{"formula": "the reaction HCO* → CH* + O* on Ni/Si-terminated NiSi(111)", "xc": "r2SCAN+rVV10//rev-vdW-DF2", "remark": "the same calculation in rev-vdW-DF2 missed its lab check", "intrinsic activation energy of the surface step, from the adsorbed reactant [eV]": 0.57}
{"formula": "CCCHCHCC(ads) → CHCHCC(ads) + C2(ads) on Mo(111)", "xc": "rev-vdW-DF2", "remark": "this method missed its lab check", "intrinsic activation energy of the surface step, from the adsorbed reactant [eV]": 1.27}
{"formula": "reaction Ru(CH3)Cp(CO)* → Ru(CH3)(Cp)* + CO* on Ru(0001)", "xc": "RPBE//rev-vdW-DF2", "intrinsic activation energy of the surface step, from the adsorbed reactant [eV]": 0.03}
{"formula": "the reaction CH2CHO* → CH2CO* + H* on Ir(111)", "xc": "rev-vdW-DF2", "remark": "this method missed its lab check", "intrinsic activation energy of the surface step, from the adsorbed reactant [eV]": 0.16}